With vdW-DF2, we obtain for a (101) slab of ScTi₂Co₃ in P4/mmm, tetragonal (11.3-Å-thick slab) (remark: doubtful: the cells may be in different spin or electronic states, so their differences needn't come from the stated change) a net magnetization of 0.04 Bohr magnetons per atom.

With vdW-DF, we obtain for NaTl₂CrCl₆ in P3̄m1, trigonal a net magnetization of 0.30 Bohr magnetons per atom.

Calculations on the (110) surface of Ni2Ge3O8 in C2/m (4.9 Å film) with DFT-PBEsol yield a net magnetization of 0.31 Bohr magnetons per atom.

With OFR2, we obtain for HfZr2Fe6Al3 in Immm a net magnetization of 0.22 Bohr magnetons per atom.

Calculations on Ti₆CrMn₅ in Cmmm, orthorhombic with DFT-PBEsol yield a net magnetization of 0.11 Bohr magnetons per atom.

With DFT-PBEsol, we obtain for ZrMnZn4 in F-43m a net magnetization of 0.17 Bohr magnetons per atom.

With HISS, we obtain for a (100) film of Ni₅Ge (thickness ≈ 11 Å, Pt substituted for the outermost Ni) a net magnetization of 0.48 Bohr magnetons per atom.

With HSEsol, we obtain for VSnS₄ in Imma, orthorhombic a net magnetization of 0.17 Bohr magnetons per atom.